Simulation summary

Crystal & Space group & Case & Theory & Remark & Result \\
\hline
monoclinic HfO$_{2}$ & P2$_{1}$/c, #14 & complex of oxygen-site nitrogen and a lithium interstitial defect, charge -1, spin 1/2, on the O site with 4 Hf at a mean 2.20 Å, about C1 symmetry, nucleus: O with 4 Hf at 2.10 to 2.27 Å, 2.22 Å from the atom with the most spin & DFT-HSE06 & this charge is never the stable one; the sign means little, as η is near 1 & quadrupole coupling eQVzz/h of ¹⁷O -0.41 MHz; field-gradient asymmetry η 0.90 \\
monoclinic ZrO$_{2}$ & P2$_{1}$/c, #14 & zirconium-site lead, charge -1, spin 1/2, about C1 symmetry, nucleus: O with 2 Zr at 2.03 to 2.06 Å and 1 Pb at 2.30 Å, 2.3 Å from the atom with the most spin & DFT-HSE06 & this charge is never the stable one; the sign means little, as η is near 1 & quadrupole coupling eQVzz/h of ¹⁷O 1.10 MHz; field-gradient asymmetry η 0.93 \\
corundum (Al$_{2}$O$_{3}$) & - & complex of aluminum-site magnesium and a copper interstitial defect, charge -1, spin 1/2, about C3 symmetry, nucleus: O with 4 Al at 1.92 to 2.05 Å and 1 Cu at 2.18 Å, 3.9 Å from the atom with the most spin, mean of 3 alike & r²SCAN on HSE06 geometries & this charge is never the stable one & quadrupole coupling eQVzz/h of ¹⁷O 1.72 MHz; net spin on the atom (in its Voronoi cell) 0.005 electrons \\